## YH$_2$Cl (space group R$\bar{3}$m)
r2SCAN+rVV10 results
net spin moment: 0.00 μB per atom

## W$_6$Ni$_7$Be$_{16}$ (space group Fm$\bar{3}$m), spin-unpolarized
DFT (r2SCAN) results
volumetric mass density: 9.63 g cm⁻³
cohesion energy: 5.15 eV per atom
D(E$_F$): 0.386 per eV per atom